Computed values

crystal & space group & case & method & result \\
\hline
Ag2CdGeSe3Te & Cm & +0.8% biaxial strain in the (010) plane & HSE & calculated minimum direct band gap 0.669 eV; strain-induced change in total energy 0.853 meV atom⁻¹; avg. in-plane stress (+ = tension) 0.606 GPa \\
ScAlN$_2$ (scandium aluminum nitride) & R$\bar{3}$m & at 12 GPa & CHGNet 0.3.0+D3(BJ) (machine-learned potential) & average volume per atom 9.1 A^3/atom \\